Simulation summary

We ran MS-PBEl on Cs2KTiF6 (No. 225) (-0.75% biaxial strain in the (111) plane) and found that its magnetization M is 0.10 μ_B/atom.
We ran r2SCAN on YSc3Pd8Cu4 (No. 71) (+1.5% uniaxial strain along [001], other dimensions held) and found that its near-Fermi-level density of states (DOS, window half-width ≈ 0.4 eV) is 0.306 states/eV per atom, its strain energy is 2.068 meV atom⁻¹ and its axial stress under uniaxial loading (tensile positive) is 3.010 GPa.